Calculated properties

Calculations on a neutral C interstitial in SrZnSi in P63/mmc (24-atom cell, from the pure elements) with DFT-r2SCAN yield a defect formation enthalpy ΔHf of 2.46 eV. Calculations on a neutral Si vacancy (V_Si) (site 4 of 5) in SnSi5C2Ge4 in #1 (relative to the pure elements, supercell of 24 atoms) with r2SCAN+SOC (remark: doubtful: it includes the strain energy of another functional's geometry) yield a defect formation enthalpy ΔHf of -0.28 eV. Calculations on a neutral Mo vacancy (V_Mo) (next to 5 S and 1 Te) in a sheet of Mo3S5Te (relative to the pure elements, supercell of 27 atoms) with DFT-HSE06 (remark: doubtful: it includes the strain energy of another functional's geometry) yield a defect formation enthalpy ΔHf of 7.21 eV. Calculations on a neutral Zn vacancy (V_Zn) (5-fold site) in La2PtZn3Ga4 in #115 (relative to the pure elements, supercell of 40 atoms) with optPBE-vdW (remark: doubtful: it includes the strain energy of another functional's geometry) yield a defect formation enthalpy ΔHf of 0.93 eV.